Q: What does CCSD(T)//ωB97X-D3(BJ) give for the gas-phase dissociative ionization e⁻ + SiH3(SMe) → SiH3 + SMe⁺ (rearranged) + 2 e⁻ (remark: not checked against measurements)?
A: The thermochemical threshold energy at 0 K is 11.43 eV.

Q: What does DD-PBE0 on HSE06 geometries give for Sc on Hf's site next to Ta on Hf's site in monoclinic HfO2 (P21/c) (charge -1, spin 1/2, about C1 symmetry, nucleus: O with 3 Hf at 2.13 to 2.25 Å and 1 Ta at 2.18 Å, 2.18 Å from the atom with the most spin)?
A: The isotropic ¹⁷O hyperfine coupling a is 0.53 MHz, the axial ¹⁷O hyperfine coupling b (A∥ = a + 2b) is -4.26 MHz and the net spin on the atom (in its Voronoi cell) is 0.043 electrons.

Q: What does hybrid DFT (HSE06) give for the oxygen–silicon complex (O_N–Si_B) in h-boron nitride (P6_3/mmc) (at the measured lattice, charge -1, spin 1/2, about C1 symmetry, nucleus: O with 2 B at 1.39 to 1.40 Å, part of the defect, 2.37 Å from the atom with the most spin) (remark: this charge is never the stable one)?
A: The principal ¹⁷O hyperfine value (smallest in size) is -70.7 MHz, the principal ¹⁷O hyperfine value (middle in size) is -70.8 MHz, the principal ¹⁷O hyperfine value (largest in size) is -99.0 MHz and the core-polarization part of the isotropic ¹⁷O hyperfine coupling is 6.17 MHz.

Q: What does r2SCAN+rVV10 give for the band of the bend of OH bonded to Si (mixed with the symmetric Si-O stretch of OH bonded to Si; the lower in wavenumber of 2 such; one mode per cell) at the reacting site after the step O-H* + HfCl4 → O-HfCl3* + HCl on α-quartz SiO2(0001), geminal silanol density 9.7 nm⁻² (supercell cross-section 1.4 nm²) (remark: not checked against measurements; the product may have lower forms; less sure, as it couples to atoms that were held)?
A: The infrared intensity (per cell, field normal to the surface) is 50 km/mol.